First-principles data

We ran ωB97M-V//r2SCAN+rVV10 on tetrakis(dimethylamido)hafnium adsorbed on a full inhibitor layer of acetic acid (bound by AcOH + OH* → C2H3O2* + H2O; 3.4 per nm²) on a-SiO2 (4.1 OH/nm²) (simulation cell cross-section 1.45 nm²) (remark: not checked against measurements; one patch of a glass that a learned potential made; the slab has a lower form) and found that its molecular adsorption energy (negative if bound) is -1.18 eV. When inward migration of fluorine at the Al/Sc-terminated (111) surface of Al3Sc (1.1 F atoms/nm², from the lowest-energy site within 2.15 Å below the surface to the lowest-energy site at a depth of 2.15–4.3 Å) is calculated with BEEF-vdW on rescaled rev-vdW-DF2 geometries (remark: not checked against measurements), the overall barrier (without zero-point energy) is 0.43 eV. When the gas-phase ion-pair dissociation e⁻ + NbCl2 → NbCl⁺ + Cl⁻ + e⁻ is calculated with ωB97M-V//ωB97X-D3(BJ) (remark: not checked against measurements), the thermochemical threshold energy at 0 K is 8.59 eV. We ran r2SCAN on F substituting for O (FO) in B1 MgO and found that its Bader charge of the F atom (defect charge +1) is -0.97 e. We ran harmonic transition-state theory on optB88-vdW//rev-vdW-DF2 on dissociation of adsorbed CH into C* and H* on Rh(111) (remark: the same calculation in rev-vdW-DF2 missed its lab check on barriers) and found that its log10 of the forward rate constant in s⁻¹ (200 °C) is 2.8, its log10 of the forward rate constant in s⁻¹ (300 °C) is 4.6, its log10 of the forward rate constant in s⁻¹ (400 °C) is 5.9 and its log10 of the backward rate constant in s⁻¹ (300 °C, per site at unit coverages) is 6.9. When the gas-phase dissociative electron attachment e⁻ + Zr(NH2) → Zr⁻ + NH2 is calculated with r2SCAN-D4//ωB97X-D3(BJ) (remark: not checked against measurements; a ground state's spin is unsure; an atom's spin-orbit lowering may be too small), the thermochemical threshold energy at 0 K is 3.28 eV. When Mg_W defect in a free-standing 2H-WS2 monolayer is calculated with rev-vdW-DF2 (remark: such values missed their lab check), the transition level above valence band (-1/-2) is 1.93 eV, the transition level below conduction band (-1/-2) is -0.07 eV and the transition level relative to the vacuum level (-1/-2) is -4.00 eV. When the reaction Ru(CH3C(O)CHC(CH2)O)(acac)2* → Ru(acac)2* + CH3C(O)CHC(CH2)O* on Ru(0001) precovered with 15.7 Si per nm² (1.59 nm² cell, acac: acetylacetonate) is calculated with optB88-vdW//rev-vdW-DF2 (remark: the same calculation in rev-vdW-DF2 missed its lab check on clean surfaces' barriers; the search may have missed a lower arrangement of the layer; it binds differently on the clean surface; the clean surface's cell may differ in width), the energy of the transition state less that on the clean surface, both relative to the gas is 0.81 eV.